We ran DFT-PBEsol on Mn4SnC2As (P-6m2, #187) (remark: not the ground state) and found that its E_f is -0.1 eV per atom. We ran PBEsol+D3(BJ) on HgGaSbSe (R3m, #160) and found that its E_f is -0.2 eV per atom. When LaInSe2 (lanthanum indium selenide) (Pm, #6) is calculated with hybrid DFT (HSE06) (remark: doubtful: it includes the strain energy of another functional's geometry), the E_f is -1.5 eV per atom. We ran SCAN on Pb2Nb2O7 (lead niobium oxide) (C2/m, #12) (remark: doubtful: it includes the strain energy of another functional's geometry) and found that its E_f is -2.3 eV per atom. We ran r2SCAN+rVV10 on Ge2CdBr6 (P-31m, #162) and found that its E_f is -0.9 eV per atom. We ran DFT-PBEsol on Cs2NbBr4I2 (I4/mmm, #139) and found that its E_f is -1.4 eV per atom. When intermetallic RhIn2 (I4/mcm, #140) is calculated with RPA@r2SCAN, the E_f is -0.4 eV per atom. We ran DFT (r2SCAN) on intermetallic Rh4Ir (R-3m, #166) and found that its E_f is 0.0 eV per atom. When Zn2LaAuTe4 (zinc lanthanum gold telluride) (P2/m, #10) is calculated with hybrid DFT (HSE06) (remark: doubtful: it includes the strain energy of another functional's geometry), the E_f is -0.6 eV per atom. When Na3NO3Se (R3c) is calculated with vdW-DF-cx (remark: doubtful: it includes the strain energy of another functional's geometry), the E_f is -0.9 eV per atom. When Ir3Si (Fm-3m) is calculated with r2SCAN+rVV10, the E_f is 0.3 eV per atom. Experiment gives Ir3Si (I4/mcm) a formation enthalpy of -36.7 kcal/mol (298 K). When intermetallic Co4Cu5Ni (P2/m, #10) is calculated with DFT-PBEsol, the E_f is 0.2 eV per atom. When ordered In0.25Ga0.75Sb0.25As0.75 (P3m1, #156) is calculated with DFT (LDA) (remark: doubtful: it includes the strain energy of another functional's geometry), the E_f is -0.2 eV per atom. When Bi2TeSeS (C2/m, #12) is calculated with PET-OMat-S+D3(BJ) (machine-learned potential), the E_f is -0.4 eV per atom. We ran MACE-MPA-0 (machine-learned potential) on CsLiLaRuO6 (F-43m, #216) and found that its E_f is -1.8 eV per atom. We ran hybrid DFT (HSE06) on Hg3Cd3SSe5 (P3m1, #156) and found that its E_f is -0.5 eV per atom.